DFT results

## Pb5Sn2Se2Te5 (R3m), at 3 GPa
HSE06 results
theoretical lowest direct band-gap energy E_dir: 0.594 eV

## Li4BaP2 (R-3m)
HSEsol results
theoretical lowest direct band-gap energy E_dir: 1.936 eV

## ytterbium(II) bromide (YbBr2) (Pnnm)
HSE06 results
remark: 4f levels left out
theoretical lowest direct band-gap energy E_dir: 5.771 eV
Voigt–Reuss–Hill shear modulus: 12.06 GPa
Hill Young's modulus EH: 30.18 GPa
ν (Hill average): 0.252
longitudinal sound velocity vl (polycrystalline): 2.536 km s⁻¹
transverse sound velocity vt of the polycrystalline aggregate: 1.461 km s⁻¹

## ZnHgMg2S4 (Cm), +3% biaxial strain in the (010) plane
LDA results
theoretical lowest direct band-gap energy E_dir: 1.023 eV

## Cd3MgS4 (P2_1/m)
revTPSS results
theoretical lowest direct band-gap energy E_dir: 0.989 eV

## LaBaO6I (P312)
HSE06 results
theoretical lowest direct band-gap energy E_dir: 3.781 eV
hole effective mass (harmonic mean over directions): 1.371 m₀

## Mg2SiS4 (P-3m1), -2% uniaxial strain along [11-20]
PBE0 results
theoretical lowest direct band-gap energy E_dir: 4.134 eV

## Sn2Fe2Ag4Se7S (Pm), at 2 GPa
HSE12s results
theoretical lowest direct band-gap energy E_dir: 1.286 eV
largest on-site spin moment: 3.597 μB

## C34H54Se2 (P-1)
rVV10 results
theoretical lowest direct band-gap energy E_dir: 2.437 eV

## Cd2BaCs2Se4 (C2/m)
ωB97X results
theoretical lowest direct band-gap energy E_dir: 6.574 eV

## As2S3 (P-1), +1.5% uniaxial strain along [010]
rev-vdW-DF2 results
theoretical lowest direct band-gap energy E_dir: 1.845 eV
lab value: unstrained As2S3 (phase not stated): smallest direct gap = 2.9 eV (single crystal, 10 K, strong direct-transition edge, optical absorption)

## FeCaSrN2 (C2/m), -1.5% uniaxial strain along [100]
AK13 results
theoretical lowest direct band-gap energy E_dir: 1.000 eV

## PtNiSr2O6 (P-3m1), on the lattice of Ba2NiPtO6
DD-PBE0 results
theoretical lowest direct band-gap energy E_dir: 2.825 eV

## SnGeSi2O8 (Pm), on the lattice of TiGeSi2O8
GW (G0W0 from r2SCAN) results
theoretical lowest direct band-gap energy E_dir: 5.647 eV

## Pb4SrTe5 (R-3m), -1.6% biaxial strain in the (0001) plane
HSE06 results
theoretical lowest direct band-gap energy E_dir: 1.477 eV

## MgIn2Se2Te2 (C2), -1.2% biaxial strain in the (001) plane
HSE06 results
theoretical lowest direct band-gap energy E_dir: 1.855 eV
hole effective mass (harmonic mean over directions): 0.308 m₀
elastic strain energy: 1.827 meV/atom
direction-averaged in-plane stress σip (positive for tension): -0.756 GPa

## AlOBr (Pmmn)
rev-vdW-DF2 results
theoretical lowest direct band-gap energy E_dir: 4.377 eV

## ZnLi2SiS4 (I-4)
DD-RSH-CAM results
theoretical lowest direct band-gap energy E_dir: 5.132 eV

## cesium dichlorobromide (CsBrCl2) (P6_3/mmc), +3% biaxial strain in the (0001) plane
PBE0 results
theoretical lowest direct band-gap energy E_dir: 4.736 eV

## VMgSbO6 (Cm)
HSE06 results
theoretical lowest direct band-gap energy E_dir: 3.557 eV

## phosphine (PH3) (Ama2)
sX-LDA results
theoretical lowest direct band-gap energy E_dir: 4.864 eV

## Zn2Mg3S2Te3 (Imm2)
TASK results
theoretical lowest direct band-gap energy E_dir: 2.769 eV

## Al4Si3GeO14 (R-3m)
evGW@r2SCAN results
theoretical lowest direct band-gap energy E_dir: 6.429 eV
median photon energy hν for optical transitions: 15.83 eV

## GaAlK2S4 (C2)
HSE06 results
theoretical lowest direct band-gap energy E_dir: 4.348 eV

## Au3K2CsC6 (C2/m)
GW (G0W0 from r2SCAN) results
theoretical lowest direct band-gap energy E_dir: 3.889 eV

## Al5PSb4 (R3m), +1.5% biaxial strain in the (0001) plane, other dimensions held
r²SCAN results
theoretical lowest direct band-gap energy E_dir: 0.578 eV

## Li3NaK8Sb4 (Imm2)
HSE06 results
theoretical lowest direct band-gap energy E_dir: 1.074 eV

## C12H8AuN5O3 (C2)
HISS results
theoretical lowest direct band-gap energy E_dir: 2.815 eV
hole effective mass (harmonic mean over directions): 1.463 m₀

## arsenic monoselenide (AsSe) (C2/c), at 3 GPa
HSE06+D3(BJ) results
theoretical lowest direct band-gap energy E_dir: 1.556 eV

## BiTlInCs (R3m), on the lattice of CsLiTlBi
HSE06 results
theoretical lowest direct band-gap energy E_dir: 0.386 eV

## S (Pnnm), at 3 GPa
HSEsol results
theoretical lowest direct band-gap energy E_dir: 2.891 eV

## Zn2Cd4S3Te3 (P3m1)
HSE06 results
theoretical lowest direct band-gap energy E_dir: 0.995 eV
hole effective mass (harmonic mean over directions): 0.357 m₀